Formula & Symmetry & Case & Functional & Remark & Result \\
\hline
amorphous Hf2Si2O5N2 & - & reaction Hf-N + H2 → Hf-H + H-N of one molecule with one Hf-N bond, at one 2.41 Å bond picked as typical, with the attacked Hf bonded to 5 O and 3 N, and the leaving N to 2 Si and 2 Hf at angles of 90°, 97° and 129° to the bond & transition-state theory on r2SCAN+rVV10 & not checked against measurements; a learned potential made the glass; other bonds change too; may be several orders of magnitude too high; the search is unsure in glasses with a metal; rough, as the saddle's unstable mode wasn't resolved; the attacked bond doesn't fully break; the product is barely a minimum; no tunnelling or back reaction & log10(k/s⁻¹) at 25 °C, with the molecule already next to the bond -20.2; log10 per-bond rate (s⁻¹, equilibrated with 1 bar of gas, 25 °C) -35.9 \\
bare Ta(110) surface & - & ordered monolayer of the carboxylic acid C3H6O2 (R-COOH → RCOO* + ½ H2, R = ethyl), surface density 4.35 molecules per nm², 1 in each cell & r2SCAN+rVV10 on rev-vdW-DF2 geometries & not checked against measurements & bare-substrate work function 5.01 eV \\
amorphous In-Zn-O with In:Zn = 1:2 & - & O atom (of a hydroxyl; neighbours Zn at 2.07 Å (which has 5 O), Zn at 2.13 Å (4 O), In at 2.36 Å (6 O); H at 0.968 Å; 0.97 Å from the defect) at interstitial H (charge +1; as a hydroxyl; nearest metals Zn at 2.5 Å, Zn at 2.5 Å, Zn at 2.7 Å, Zn at 2.7 Å and In at 2.8 Å) & r2SCAN & such values missed their lab check; a learned potential made the glass & oxygen-17 quadrupolar coupling C_Q -5.89 MHz; quadrupolar asymmetry parameter η$_{Q}$ 0.43 \\
gas-phase dissociation Ni(OH)(dmap)⁻ → Ni(OH) + dmap⁻ & - & dmap: 1-dimethylamino-2-propoxo & ωB97M-V//ωB97X-D3(BJ) & not checked against measurements & energy change on dissociation at 0 K 3.23 eV \\
hexagonal La2O3 & P-3m1 & Al on La's site next to Al on La's site, charge +1, spin 1/2, about C1 symmetry, nucleus: O with 5 La at 2.74 to 2.81 Å and 6 O at 2.96 to 3.14 Å, with the most spin & HSE06 & - & p-orbital spin population in the atom's PAW sphere 0.697 electrons \\
rutile GeO$_{2}$:Si (P42/mnm) with Si_Ge on 4.17% of Ge sites, 1.5×10²¹ cm⁻³ & - & periodically doped with neutral impurities, r2SCAN cell parameters from before doping, excluding SOC & r2SCAN & not checked against measurements & rms electron–defect scattering matrix element of the dopant multiplied by supercell volume Ω, for q = 0.73 Å⁻¹ at 1.54 eV from the conduction band edge 39 eV Å³ \\
α-cristobalite SiO2(101) with 4.9 single silanols per nm² & - & surface O atom (bonded to Si, and to In of the adsorbate; accepting an H bond from O; 0.4 Å below the adsorbate-free surface's top heavy atom) beside the adsorbed product of the step O-InMe2* + NH3 → O-InMe(NH2)* + CH4 (earlier: InMe3 binds at O-H and loses Me as CH4), coverage 0.61 per nm² & HSE06 ΔSCF on r2SCAN+rVV10 geometries & its lab check passed, but had no case like this; the product may have lower forms & O 1s core ionization energy (relative to the vacuum level of the surface with no adsorbate, calibrated using one experimental peak) 536.52 eV; oxygen 1s core-electron binding energy shift (ΔCEBE) from the same level in the substrate -1.44 eV \\
amorphous In-Zn-O with In:Zn = 1:3 & - & Zn atom (bonded to 4 O; 2.41 Å from the defect) at an O vacancy with one H 3.7 Å away (charge -1; as H on metal; the missing O was bonded to 4 Zn; the metals nearest to the vacant site are Zn at 1.3 Å, Zn at 1.7 Å, Zn at 1.7 Å, Zn at 2.8 Å and In at 3.3 Å) & HSE06 on r2SCAN geometries & such values missed their lab check; a learned potential made the glass; it may ionize in a larger cell; metals trap two of the electrons, and in HSE06 such forms are almost never as stable as charge +1; includes a lasting rearrangement of the glass & ⁶⁷Zn quadrupole coupling C_Q (eQV_zz/h) 31.4 MHz \\
polar o-HfO$_{2}$ co-doped on the cation sublattice with Mg (6.25%) and W (6.25%) & - & zero stress, single Hf$_{28}$Mg$_{2}$W$_{2}$O$_{64}$ SQS, single domain, axis 1 ∥ long axis, axis 3 ∥ P (fluorite reference) & LDA & not checked against measurements & piezoelectric charge coefficient (d33) -2.5 pm/V; piezoelectric charge coefficient (d31) -2.7 pm/V; piezoelectric charge coefficient (d32) -1.5 pm/V; piezoelectric charge coefficient (d15) -2.4 pm/V; piezoelectric charge coefficient (d24) 7.9 pm/V; effective piezoelectric coefficient d33,f of a clamped film along c -3.88 pm/V \\
pristine ($\bar{1}$11) facet of m-ZrO$_{2}$ & - & surface Zr atom (bonded to 6 O, and to F of the adsorbate; 0.9 Å below the adsorbate-free surface's top heavy atom; one of 3 alike) beside reacted SF4 (split into F3S (on O and Zr) and F (on Zr)), adsorbed at an areal density of 0.75/nm² & HSE06 ΔSCF on r2SCAN+rVV10 geometries & its lab check passed, but had no case like this; other products may be lower; less sure for a transition metal in a compound & zirconium 3d5/2 core-electron binding energy shift (ΔCEBE) from the same level in the substrate 0.09 eV \\
solution-phase equilibrium [Y(SO$_{4}$)(H$_{2}$O)$_{7}$]⁺ ⇄ [Y(SO$_{4}$)(OH)(H$_{2}$O)$_{6}$] + H⁺ (solvent: water) & - & ligand, in any protonation state: sulfate & ωB97M-V/SMD//B3LYP-D4 with no outer waters and a literature proton hydration energy & this method missed its lab check; the method's mean absolute error on like measurements is 4.1 log units & −log K$_{a}$ at 25 °C 8.3; standard-state reaction Gibbs free energy (25 °C) 47.2 kJ mol⁻¹ \\
AlN (aluminum nitride) & - & Ni$_{Al}$, charge -1, spin 1, about Cs symmetry, nucleus: Al with 4 N at 1.89 to 1.90 Å, 4.95 Å from the atom with the most spin & HSE06 & the isotropic part lacks core polarization & isotropic ²⁷Al HFCC 1.50 MHz; ²⁷Al anisotropic hyperfine constant b (A∥ = a + 2b) 0.33 MHz \\
reaction Ni(EtCp)2* → Ni(EtCp)* + (EtCp)* on Ni/Si-terminated NiSi(111) precovered with 2.6 Si per nm² & - & supercell area of 1.54 nm² & optB88-vdW//rev-vdW-DF2 & the same calculation in rev-vdW-DF2 missed its lab check on clean surfaces' barriers; DFT didn't follow the whole path; the clean surface's value is doubtful & transition-state energy relative to that on the clean surface, both referenced to the gas phase 0.85 eV \\
amorphous oxide with a metal composition of In:Ga:Zn = 3:1:1 & - & O atom (bonded to 2 In, 1 Ga and 1 Zn at 1.90 to 2.33 Å), quenched, defect-free, sample ID 8 & HSE06 on r2SCAN geometries & such values missed their lab check; a learned potential made the glass & oxygen-17 quadrupolar coupling C_Q 3.06 MHz \\
SiF$_{3}$ on Rh(100) & - & - & rev-vdW-DF2 & this method missed its lab check & E$_{form}$ (ref. HF(g), SiH$_{4}$(g), H$_{2}$(g)) -4.99 eV \\
amorphous oxide with a metal composition of In:Ga:Zn = 4:1:1 & - & Zn atom (bonded to 4 O; 3.94 Å from the defect) at an O vacancy (charge 0; the missing O was bonded to 2 In and 1 Ga; nearest metals Ga at 1.6 Å, In at 1.8 Å, In at 2.5 Å, In at 3.3 Å and In at 3.5 Å) & r2SCAN & not checked against measurements; a learned potential made the glass; with the core hole its sign may differ & Zn 1s BE shift (initial state only) vs. mean Zn BE of the defect-free film -0.13 eV; Zn 1s binding energy shift without final-state effects, relative to the same atom in the absence of the defect -0.03 eV \\
the gas-phase ligand exchange IrCl3 + SiH3N(CH3)2 → Ir(N(CH3)2)Cl2 + SiH3Cl & - & - & ωB97X-D3(BJ) & - & entropy of the singlet transition state relative to the separated reactants at 298 K and 1 bar -212.0 J/(mol K); ΔZPE‡ (singlet, relative to separated reactants) 7.0 kJ mol⁻¹ \\
TaSi2 & P6222 & dissolved Ca, rich limits set by the pure elements or spontaneous vacancies, ignoring other compounds & PBEsol on r2SCAN geometries & the same calculation in r2SCAN missed its lab check & Ta-rich equilibrium activation enthalpy of diffusion via V_Si, with its most stable site as the zero of energy 2.16 eV; equilibrium activation energy for diffusion by the Si vacancy mechanism, relative to its most stable site (Si-rich limit) 5.65 eV \\
OsSi (osmium monosilicide) & Pm$\bar{3}$m & unsupported 1.46-nm-thick nanosheet with (110) faces, made, 7-layer slab at 300 K, current in the [001] direction & PBEsol + non-self-consistent spin-orbit coupling on rescaled r2SCAN geometries & not checked against measurements & width-normalised ballistic conductance for a chemical potential shift of -0.2 eV 12.5 G₀/nm; width-normalised ballistic conductance for a chemical potential shift of -0.1 eV 12.4 G₀/nm; width-normalised ballistic conductance for a chemical potential shift of +0.1 eV 10.2 G₀/nm; width-normalised ballistic conductance for a chemical potential shift of +0.2 eV 10.1 G₀/nm \\
Al_Ga + F near the interface of amorphous HfO$_{2}$ on amorphous InGaZnO$_{4}$ & - & z = 6.4 Å into amorphous InGaZnO$_{4}$, with z = 0 at interface 1 & HSE06 & one site in one model; not checked against measurements & defect passivation energy, F$_{2}$ molecule reference, mid-gap Fermi level of amorphous InGaZnO$_{4}$ (negative = energy released) -1.49 eV; ΔE$_{pass}$ for HF → passivated defect + 1/2 H$_{2}$, E$_{F}$ at midgap of a-InGaZnO$_{4}$ (negative = exothermic) 1.41 eV \\
amorphous oxide with a metal composition of In:Ga:Zn = 1:3:6 & - & O atom (bonded to 1 In and 3 Zn at 1.98 to 2.15 Å), quenched, defect-free, sample ID 8 & r2SCAN & such values missed their lab check; a learned potential made the glass & oxygen-17 quadrupolar coupling C_Q 1.88 MHz; quadrupolar asymmetry parameter η$_{Q}$ 0.88 \\
amorphous Ga-Zn oxide (Ga:Zn = 5:1) & - & O atom (bonded to 2 Ga and 1 Zn; 3.83 Å from the defect) at interstitial H (charge +1; as a hydroxyl; nearest metals Ga at 2.5 Å, Ga at 2.6 Å, Ga at 3.1 Å, Ga at 3.4 Å and Ga at 3.5 Å) & HSE06 on r2SCAN geometries & such values missed their lab check; a learned potential made the glass & oxygen-17 quadrupolar coupling C_Q 5.38 MHz \\
Ru(cyclo[CH$_{2}$CHCHCHCHCH]) adsorbed on Ru(10$\bar{1}$5) precovered with 11.8 O atoms per nm² & - & supercell area of 1.35 nm² & rev-vdW-DF2 & the layer rearranges into a higher form than its reference, and a lower one may exist; the search may have missed a lower arrangement of the layer & shortest bond from adsorbate Ru to surface Ru 2.62 Å; maximum Ru-C bond length within the adsorbate 2.34 Å; longest C–C bond in the adsorbed species 1.51 Å \\
Ru(CO)$_{5}$* → Ru(CO)$_{4}$* + CO* on Ru-precovered, Al-terminated RuAl(100) (22.3 Ru/nm²) & - & supercell area of 1.61 nm² & harmonic transition-state theory on optB88-vdW//rev-vdW-DF2 & the same calculation in rev-vdW-DF2 missed its lab check on clean surfaces' barriers; the program warned about an electronic state; the search may have missed a lower arrangement of the layer; no saddle was found on the path; may be too fast, as any rise to the separated fragments isn't counted & base-10 logarithm of the reactive sticking coefficient at 300 °C 0.0 \\